Formula	Symmetry	Case	observed	Method	Result
CsCl-type TlLi	-	-	-	r2SCAN	magnetic moment 0.00 μB/atom
β-SnLi2O3	-	-	density = 4.98 g/cm³ (β, single crystal, X-ray density, X-ray diffraction)	r2SCAN	density 5.03 g/cm³; energy above competing phases -45 meV/atom; cohesive energy 4.55 eV/atom
MgZnO2	R-3m	-	-	r2SCAN	volume 9.5 Å³/atom
half-Heusler PdTiSb	-	compare: mixture	-	LDA against the same mixture	energy in LDA above the mixture of its competing phases 99 meV per atom
Na2Ta2O5F2	Cm	-	-	HSE06	calculated least direct gap 5.06 eV; calculated band gap with spin-orbit coupling 4.93 eV
lithium phosphide (LiP)	No. 14	-	-	r2SCAN	magnetic moment 0.00 μB/atom
CuRh2Se4	Fd-3m	-	-	r2SCAN	phonon-limited resistivity at 300 K along the best direction in r2SCAN 216.05 μΩ cm; ratio of the highest to the lowest resistivity by direction in r2SCAN 1; phonon-limited resistivity at 77 K by Ziman's formula in r2SCAN 37.79 μΩ cm; rise of the phonon-limited resistivity with temperature at 300 K 0.357 % per K; Drude lifetime of the electrons at 300 K in r2SCAN 5.9 fs; plasma energy in r2SCAN 1.97 eV
Ba3Ge2N2	No. 11	-	-	r2SCAN+rVV10, from the Fermi surface	mean plasma frequency 1.97 eV
Cl2O	No. 141	-	-	vdW-DF3-opt2	formation energy 0.03 eV/atom
barium zinc iodide (Ba2Zn2I)	No. 166	-	-	r2SCAN+rVV10	share of sunlight that a flat surface absorbs 54 %; plasmonic quality −ε1/ε2 at 633 nm 0.24; reflectance at 633 nm 45 %
strontium gallium hafnium nitride (Sr2GaHf2N5)	No. 156	-	-	r2SCAN	density 8.11 g/cm³; energy above competing phases 62 meV/atom; cohesive energy 5.67 eV/atom
BaSr2Br5Cl	Pm	temperature: 300	-	r2SCAN	share of the heat-carrying phonons' scattering that is by four-phonon collisions at 300 K by the Boltzmann equation in r2SCAN 17 %; free path beyond which half of the heat is carried at 300 K by the Boltzmann equation in r2SCAN 5.4 nm